According to r2SCAN+rVV10, HgNp(SO4)2 (P-3m1, trigonal) has an E_form of -1.78 eV/atom.
According to r²SCAN, Y2AlGe2 (P4/mbm, tetragonal) has a number of 4d electrons per yttrium atom in filled states of 2.2, a normalized first moment of the occupied Y 4d projected density of states about E_F of -2.70 eV, a number of 3p electrons per aluminum atom in filled states of 2.1, a normalized first moment of the occupied Al 3p projected density of states about E_F of -3.71 eV, a number of 4s electrons per germanium atom in filled states of 1.3 and a normalized first moment of the occupied Ge 4s projected density of states about E_F of -9.39 eV.
According to r²SCAN, Hf2AlSi2 (Immm, orthorhombic) has a Si–Si nearest-neighbor distance of 2.37 Å, an Al–Si nearest-neighbor distance of 2.50 Å and a Hf–Si nearest-neighbor distance of 2.77 Å.
According to r²SCAN, Fe2P-type Mn2P (P-62m) has an average atomic basin volume of manganese from Bader analysis of 10.6 Å3 and an average atomic basin volume of phosphorus from Bader analysis of 16.2 Å3.
According to r2SCAN+rVV10, C4H2N3O4Rb (P2_1/c, monoclinic) has an energy separation between the two highest valence bands of 0.00 eV.
According to r²SCAN, Mn2Pd6Pt (C2/m) has a N(E_F) of 0.84 per eV per atom.
According to r²SCAN, PdCu4 (I4/m, tetragonal) has an incompressibility of 168 GPa.
According to r²SCAN, TbCo2Ge2 (I4/mmm, tetragonal) has a number of 4p electrons per germanium atom in filled states of 3.1 and a normalized first moment of the occupied Ge 4p projected density of states about E_F of -3.58 eV.
According to r²SCAN, ZrFeAl4 (Pmma, orthorhombic) has an average Zr Bader charge of 1.28 e, an average Fe Bader charge of -4.47 e and an average Al Bader charge of 0.80 e.
At the r2SCAN+rVV10 level, Cu2HgSiTe2Se2 (C2, monoclinic) shows a bandgap pressure coefficient α_P of 43.3 meV/GPa, a calculated band gap volume deformation potential of -2.71 eV, a calculated volume deformation potential of the minimum direct band gap of -2.71 eV and a B of 62.5 GPa.
At the r²SCAN level, CsAgH2Cl4 (I222, orthorhombic) shows a non-SOC r2SCAN band gap of 3.87 eV.
According to r²SCAN, Ba2Pd4Sn3Sb (P-4m2, tetragonal) has a real dielectric function ε_1(633 nm) of -8.7 and an ε_2 at 633 nm of 11.